Crystal & Space group & Functional & Bulk modulus B [GPa] \\
\hline
Co1 Fe1 Ge4 & Cmmm & r²SCAN & 118 \\